| Formula | Symmetry | Theory | AFQMC atomization energy per atom [eV atom⁻¹] | Ratio of the correlation contribution to the total cohesive energy [%] | measured |
|---|---|---|---|---|---|
| Rb2AlH4F | P4/mmm | AFQMC on cohesion (with the RPA's size correction) | 2.85 | 28 | - |
| InGeO3 | P-31m | AFQMC on cohesion (with the RPA's size correction) | 4.67 | 43 | - |
| SnGeS4 | I-4 | AFQMC on cohesion (with the RPA's size correction) | 3.67 | 46.8 | - |
| BaMg2O3 | Immm | AFQMC on cohesion (with the RPA's size correction) | 5.12 | 34 | - |
| Ga2AlN3 | Imm2 | AFQMC on cohesion (with the RPA's size correction) | 4.991 | 41 | - |
| ScAlCO | R-3m | AFQMC on cohesion (with the RPA's size correction) | 6.358 | 31 | - |
| anticotunnite Li2O | - | AFQMC on cohesion (with the RPA's size correction) | 3.96 | 36 | Li2O (Fm-3m): cohesive energy 4.16 eV per atom |
| Sr2HgP2 | I4/mmm | AFQMC on cohesion (with the RPA's size correction) | 3.093 | 44 | - |
| Be2PN3 | Cmc2_1 | AFQMC on cohesion (with the RPA's size correction) | 5.37 | 37 | - |
| antiperovskite Sr3PN | Pm-3m | AFQMC on cohesion (with the RPA's size correction) | 3.573 | 48 | - |
| cubic K2NaYF6 | - | AFQMC on cohesion (with the RPA's size correction) | 4.796 | 25 | - |
| Sr4Sb2O | I4/mmm | AFQMC on cohesion (with the RPA's size correction) | 3.64 | 41 | - |